First-principles data

According to r²SCAN on r²SCAN+rVV10 geometries, an O atom (bonded to H and P; donating an H bond to O) of intact adsorbed BuPO3H2 on a-SiO₂ with F coverage of 4.1 nm⁻² (θ = 0.69 nm⁻²) (remark: one small patch, and a learned potential made the glass; the surface is metastable, as it has a lower form) has a ground-state partial charge on O from Bader analysis of -1.45 e, a Bader charge on core-ionised O, counting the hole's positive charge of -0.85 e and a Bader electron gain ΔN of the adsorbate in response to core ionization (overestimates the transferred charge) of 0.12.